Formula & Space group & System & Theory & Remark & E − E(most stable mid-terrace site) [eV] \\
\hline
cubic elemental rhodium (Rh) & Fm-3m, no. 225 & atomic F adsorbate on the (111)-oriented surface, unreconstructed, with the B step (close-packed, with a triangular microfacet), on the vicinal (332) surface with terraces 12.3 Å wide, one F per 8.0 Å of step, with F in the terrace's middle, in an hcp hollow, bonded to 3 Rh of the terrace & PBEsol & not checked against measurements; on a coarse k-mesh; may be a saddle & 0.20 \\